Calculated properties

With GGA-PBEsol, we obtain for hafnium replacing iridium in IrAl₃ (#194) (12.5% Hf substitution) a DOS within ~0.4 eV of EF of 0.202 states/eV per atom.
With HLE17, we obtain for K3RbAuBr2Cl (Pm) (remark: doubtful) a harmonic mean of the directional hole effective masses of 2.812 m_0.
Calculations on ScZrRuGa (#99) with PET-OMAD-S (machine-learned potential) yield a volume of 17.3 A^3/atom.
Calculations on antimony replacing vanadium in TiVO₄ (#29) (1/8 substitution) with optPBE-vdW yield a net μ_spin per cell of 8 μB and a largest local magnetic moment (spin contribution) of 1.546 μB.
Calculations on HfTiMoNi (#216) with GGA-PBEsol (remark: without LO-TO splitting) yield a maximum zone-center phonon frequency (no LO-TO splitting) of 242 cm⁻¹.
Calculations on the InSn₃(100) surface (#139) (7.0 Å thick film) with r²SCAN yield a surface energy γ of 0.34 J m-2.
Calculations on Ag2HgGeSTe3 (Cm) with r²SCAN yield a calculated width of the largest electronic gap close to EF of 0.299 eV and a calculated gap between the highest occupied and lowest unoccupied levels of 0.299 eV.
With r²SCAN+D3(BJ)+SOC, we obtain for Bi substituting for Sn in IrSn2 (Fm-3m) (1 in 16) a substitution energy E_sub of 0.82 eV.
With GGA-PBEsol, we obtain for gallium replacing germanium in Cu₂FeGeSe₄ (#42) (1/4 substitution) a cell parameter a of 7.793 Å, a b lattice parameter of 7.823 Å, a length of lattice vector c of 10.99 Å, an average bond length at the dopant site (4 nearest neighbors) of 2.434 Å and a lattice volume change on a per-atom basis of -0.106 %.
With r²SCAN+SOC, we obtain for Au substituting for Cu (site 1 of 8) in RuCu8Al3 (P3m1) (3.12% Au) a DOS within ~0.4 eV of EF of 0.354 states/eV per atom.
Calculations on the neutral vacancy (site 3 of 4) in P (#38) (simulation box of 24 atoms) with rVV10 yield a net μ_spin per cell of 1 μB and a largest local magnetic moment (spin contribution) of 0.254 μB.
With r²SCAN, we obtain for manganese replacing vanadium in V₂W (#227) (1/16 substitution) a cell parameter a of 6.942 Å, an average bond length at the dopant site (6 nearest neighbors) of 2.407 Å and a lattice volume change on a per-atom basis of -0.849 %.
With MACE-MPA-0 (machine-learned potential), we obtain for titanium replacing tantalum in CuTa₂O₆ (#44) (1/8 substitution) a substitution energy E_sub of 1.36 eV.
Calculations on a (100) film of Ba2TaAs3 (about 13 Å thick (on the ordered crystal's own axes), with Sb for the outermost As) with GGA-PBEsol yield an average nearest-neighbour interatomic distance of 2.828 Å, a geometric thickness (center to center of the outermost atoms) of 11.15 Å and a substituent–host nearest-neighbor distance in the film of 2.839 Å.
Calculations on Hf₄Mn (#87) with LDA yield a DOS within ~0.4 eV of EF of 1.069 states/eV per atom.
Calculations on niobium replacing vanadium in Sc₂VNi₉ (#123) (1/4 substitution) with LDA yield a DOS within ~0.4 eV of EF of 0.713 states/eV per atom.